Calculated properties

harmonic transition-state theory on RPBE//rev-vdW-DF2 predicts that (CH₃)₃CNH₂(ads) → CH₃C(CH₂)(CH₃)NH₂(ads) + H(ads) on acetylacetonate-covered Mo(110) (2.3 ligands/nm²) (1.75 nm² cell, acac: acetylacetonate) (remark: the layer has a lower arrangement that the search missed; may be too fast, as any rise to the separated fragments isn't counted; the reactant is unbound in this method, so this means little) has a log10 of the forward rate constant in s⁻¹ (200 °C) of 3.0, a log10 of the forward rate constant in s⁻¹ (300 °C) of 4.7 and a log10 of the forward rate constant in s⁻¹ (400 °C) of 5.9.
harmonic transition-state theory on optB88-vdW//rev-vdW-DF2 predicts that CH₃OH* → CH₃O* + H* on Cp-precovered Ru(0001) (1.3 Cp/nm²) (1.59 nm² cell) (remark: the same calculation in rev-vdW-DF2 missed its lab check on clean surfaces' barriers) has a log10 of the forward rate constant in s⁻¹ (200 °C) of 8.0, a log10 of the forward rate constant in s⁻¹ (300 °C) of 8.9, a log10 of the forward rate constant in s⁻¹ (400 °C) of 9.5 and a log10 of the backward rate constant in s⁻¹ (300 °C, per site at unit coverages) of 3.1.
harmonic transition-state theory on RPBE//rev-vdW-DF2 gives the reaction (Cp)* → cyclo[CCHCHCHCH]* + H* on Si/Ti-terminated C54-TiSi2(131) (axes a < b < c) a log10 of the forward rate constant in s⁻¹ (200 °C) of -3.3, a log10 of the forward rate constant in s⁻¹ (300 °C) of -0.5, a log10 of the forward rate constant in s⁻¹ (400 °C) of 1.4 and a log10 of the backward rate constant in s⁻¹ (300 °C, per site at unit coverages) of 1.9.
harmonic transition-state theory on rev-vdW-DF2 gives the CH₂CCH + O → CHCCH + OH reaction with all species adsorbed on Rh(100) (remark: this method missed its lab check on barriers) a log10 of the forward rate constant in s⁻¹ (200 °C, per site at unit coverages) of 2.8, a log10 of the forward rate constant in s⁻¹ (300 °C, per site at unit coverages) of 4.5, a log10 of the forward rate constant in s⁻¹ (400 °C, per site at unit coverages) of 5.8 and a log10 of the backward rate constant in s⁻¹ (300 °C, per site at unit coverages) of 5.9.
harmonic transition-state theory on RPBE//rev-vdW-DF2 predicts that the reaction Ir(MeCp)(chd)* + H* → Ir(chd)* + MeCpH* on Ir(211) precovered with 5.5 H per nm² (1.82 nm² cell, MeCpH: 1-methylcyclopentadiene, chd: 1,3-cyclohexadiene) (remark: an adsorbate's ring lies on the surface, and has nearly left its metal; the barrier may be too low, as DFT didn't follow the whole path; a lower path may have been missed; may be too fast, as any rise to the separated fragments isn't counted) has a log10 of the forward rate constant in s⁻¹ (200 °C, per site at unit coverages) of 7.2, a log10 of the forward rate constant in s⁻¹ (300 °C, per site at unit coverages) of 8.3 and a log10 of the forward rate constant in s⁻¹ (400 °C, per site at unit coverages) of 9.1.
harmonic transition-state theory on optB88-vdW//rev-vdW-DF2 gives dissociation of adsorbed AlF₂ into AlF* and F* on Al-terminated NiAl(100) (remark: the same calculation in rev-vdW-DF2 missed its lab check on barriers) a log10 of the forward rate constant in s⁻¹ (200 °C) of 8.9, a log10 of the forward rate constant in s⁻¹ (300 °C) of 9.7, a log10 of the forward rate constant in s⁻¹ (400 °C) of 10.1 and a log10 of the backward rate constant in s⁻¹ (300 °C, per site at unit coverages) of 5.9.
harmonic transition-state theory on rev-vdW-DF2 predicts that the decomposition of SiClI₂* into SiI₂* and Cl* over Ni/Si-terminated NiSi(010) (lattice constants ordered b < a < c) (remark: this method missed its lab check on barriers) has a log10 of the forward rate constant in s⁻¹ (200 °C) of 8.6, a log10 of the forward rate constant in s⁻¹ (300 °C) of 9.3, a log10 of the forward rate constant in s⁻¹ (400 °C) of 9.8 and a log10 of the backward rate constant in s⁻¹ (300 °C, per site at unit coverages) of 2.1.
harmonic transition-state theory on optB88-vdW//rev-vdW-DF2 predicts that the decomposition of SiBr₂CH₃* into SiBrCH₃* and Br* over the Mo/Si-terminated (110) facet of MoSi₂ in its tetragonal phase (remark: the same calculation in rev-vdW-DF2 missed its lab check on barriers; no saddle, and the path may rise further) has a log10 of the forward rate constant in s⁻¹ (200 °C) of 11.7, a log10 of the forward rate constant in s⁻¹ (300 °C) of 11.9, a log10 of the forward rate constant in s⁻¹ (400 °C) of 12.1 and a log10 of the backward rate constant in s⁻¹ (300 °C, per site at unit coverages) of 12.3.
harmonic transition-state theory on rev-vdW-DF2 gives CH₂CCH(a) → CH₂C(a) + CH(a), RuAl(110), Al/Ru termination (remark: this method missed its lab check on barriers) a log10 of the forward rate constant in s⁻¹ (200 °C) of 3.5, a log10 of the forward rate constant in s⁻¹ (300 °C) of 5.2, a log10 of the forward rate constant in s⁻¹ (400 °C) of 6.4 and a log10 of the backward rate constant in s⁻¹ (300 °C, per site at unit coverages) of 0.1.
harmonic transition-state theory on rev-vdW-DF2 predicts that the reaction Cu(iPr-amd)* → Cu(CH3CH(CH2)NC(CH3)NCH(CH3)CH3)* + H* on Al-terminated θ-CuAl2(001) precovered with 0.5 iPr-amd per nm² (1.83 nm² cell, iPr-amd: N,N'-diisopropylacetamidinate) (remark: this method missed its lab check on clean surfaces' barriers; the surface itself rearranges; may be too fast, as any rise to the separated fragments isn't counted) has a log10 of the forward rate constant in s⁻¹ (200 °C) of -1.9, a log10 of the forward rate constant in s⁻¹ (300 °C) of 0.5, a log10 of the forward rate constant in s⁻¹ (400 °C) of 2.2 and a log10 of the reaction probability per collision from the gas (300 °C, if the layer doesn't block it) of 0.0.
harmonic transition-state theory on RPBE//rev-vdW-DF2 gives the reaction H2* + Cl* → HCl* + H* on Al-terminated Al3Ta(110) precovered with 8.6 Cl per nm² (1.4 nm² cell) (remark: the surface itself rearranges; an adsorbed state may be short-lived; the layer has a lower arrangement that the search missed; may include a further rebuilding of the surface) a log10 of the forward rate constant in s⁻¹ (200 °C, per site at unit coverages) of -11.1, a log10 of the forward rate constant in s⁻¹ (300 °C, per site at unit coverages) of -7.6 and a log10 of the forward rate constant in s⁻¹ (400 °C, per site at unit coverages) of -5.1.
harmonic transition-state theory on r2SCAN+rVV10//rev-vdW-DF2 predicts that the decomposition of surface-bound Mo(PF₃)₆ to surface-bound Mo(PF₃)₅ and PF₃ on silicon-terminated Mo₅Si₃(110) (remark: the same calculation in rev-vdW-DF2 missed its lab check on barriers) has a log10 of the forward rate constant in s⁻¹ (200 °C) of -1.6, a log10 of the forward rate constant in s⁻¹ (300 °C) of 1.0, a log10 of the forward rate constant in s⁻¹ (400 °C) of 2.9, a log10 of the backward rate constant in s⁻¹ (300 °C, per site at unit coverages) of -7.4 and a log10 of the reaction probability per collision from the gas (300 °C) of -11.9.
harmonic transition-state theory on rev-vdW-DF2 gives the elementary step Ir(CO)* → CO* + Ir* on an Al/Ir-terminated IrAl(110) slab carrying 6.8 preadsorbed Al(CH₃) per nm² (1.02 nm² cell) (remark: this method missed its lab check on clean surfaces' barriers; the barrier may be too high, as the path starts above the reactants' lowest state) a log10 of the forward rate constant in s⁻¹ (200 °C) of -18.5, a log10 of the forward rate constant in s⁻¹ (300 °C) of -13.1 and a log10 of the forward rate constant in s⁻¹ (400 °C) of -9.3.
harmonic transition-state theory on RPBE//rev-vdW-DF2 predicts that the reaction Co(Me-amd)2* + H* → Co(Me-amd)* + HMe-amd* on Co/Si-terminated CoSi(100) precovered with 10.2 H per nm² (1.56 nm² cell, HMe-amd: N,N'-dimethylacetamidine, Me-amd: N,N'-dimethylacetamidinate) (remark: a lower minimum lies just before the saddle; DFT didn't follow the whole path; may be too fast, as any rise to the separated fragments isn't counted) has a log10 of the forward rate constant in s⁻¹ (200 °C, per site at unit coverages) of 0.1, a log10 of the forward rate constant in s⁻¹ (300 °C, per site at unit coverages) of 2.5 and a log10 of the forward rate constant in s⁻¹ (400 °C, per site at unit coverages) of 4.2.
harmonic transition-state theory on RPBE//rev-vdW-DF2 predicts that the reaction Al(N(CH3)2)3* + ZrCpCl3* → Al(N(CH3)2)3Cl* + ZrCpCl2* on Al-terminated D023-ZrAl3(110) has a log10 of the forward rate constant in s⁻¹ (200 °C, per site at unit coverages) of -2.1, a log10 of the forward rate constant in s⁻¹ (300 °C, per site at unit coverages) of 0.5, a log10 of the forward rate constant in s⁻¹ (400 °C, per site at unit coverages) of 2.2 and a log10 of the backward rate constant in s⁻¹ (300 °C, per site at unit coverages) of 1.5.
harmonic transition-state theory on RPBE//rev-vdW-DF2 predicts that the surface reaction HI(ads) → H(ads) + I(ads) on Co/Si-terminated CoSi₂(110) has a log10 of the forward rate constant in s⁻¹ (200 °C) of 11.6, a log10 of the forward rate constant in s⁻¹ (300 °C) of 11.8, a log10 of the forward rate constant in s⁻¹ (400 °C) of 11.9, a log10 of the backward rate constant in s⁻¹ (300 °C, per site at unit coverages) of 3.4 and a log10 of the reaction probability per collision from the gas (300 °C) of -2.3.